LDA gives Ti4AlSiN2 (space group #187) a density of states within about 0.2 eV of the Fermi level of 0.463 states/eV per atom.
r2SCAN predicts that Ir5CuAl4 (space group #123) has a density of states within about 0.2 eV of the Fermi level of 0.240 states/eV per atom.
PBEsol gives a (111)-oriented slab of Y2Ni6B (≈9-Å-thick layer with the outermost Y substituted by Dy, indices in the ordered crystal's lattice basis) a density of states within about 0.2 eV of the Fermi level of 1.177 states/eV per atom, a spin polarisation near the Fermi level of -69.60 % and a largest spin moment on one atom of 4.698 μB.
PBEsol predicts that the (110) facet of Mg4La2AuAg (space group #38) (film thickness 6.0 Å) (remark: doubtful) has a density of states within about 0.2 eV of the Fermi level of 0.861 states/eV per atom.
SCAN+rVV10 predicts that Zr2Sn (space group #129) has a density of states within about 0.2 eV of the Fermi level of 0.735 states/eV per atom.
PBEsol gives the (110) facet of La2AuGe (space group #225) (film thickness 5.3 Å) (remark: doubtful) a density of states within about 0.2 eV of the Fermi level of 1.201 states/eV per atom.
HSE12s gives a (010) film of TaRu (about 10 Å thick) a density of states within about 0.2 eV of the Fermi level of 0.545 states/eV per atom.
HSE06 predicts that the (11-20) surface of Mg2YPd4Al (space group R-3m) (6.8 Å film) has a density of states within about 0.2 eV of the Fermi level of 0.350 states/eV per atom.
r2SCAN gives the (100) facet of Ag4Cu (space group #129) (film thickness 11.4 Å) a density of states within about 0.2 eV of the Fermi level of 0.298 states/eV per atom.
BEEF-vdW predicts that the (100) facet of LaCo2Ga5 (space group #71) (film thickness 9.9 Å) has a density of states within about 0.2 eV of the Fermi level of 0.672 states/eV per atom.
HSE06 predicts that the (110) facet of La2Ni (space group #12) (film thickness 7.0 Å) has a density of states within about 0.2 eV of the Fermi level of 0.970 states/eV per atom.
PBEsol predicts that the (110) surface of TiMoSi4 (space group C2/m) (10.1 Å film) has a density of states within about 0.2 eV of the Fermi level of 0.479 states/eV per atom.
r2SCAN predicts that a two-dimensional structure of Ni5GaSe2 (space group #139) (1-layer) has a density of states within about 0.2 eV of the Fermi level of 0.468 states/eV per atom.
r2SCAN+SOC predicts that the (010) surface of TaNbGe4 (space group C2/m) (10.1 Å film) has a density of states within about 0.2 eV of the Fermi level of 0.463 states/eV per atom.
HSE06 predicts that Ir4Ni (space group #87) has a density of states within about 0.2 eV of the Fermi level of 0.918 states/eV per atom.
HISS gives the (110) surface of Fe2CoPtB2 (space group Fmm2) (3.7 Å film) (remark: doubtful: the run may have ended in a false, metastable or unconverged electronic or spin state) a density of states within about 0.2 eV of the Fermi level of 0.209 states/eV per atom, a spin polarisation near the Fermi level of 5.08 % and a largest spin moment on one atom of 3.205 μB.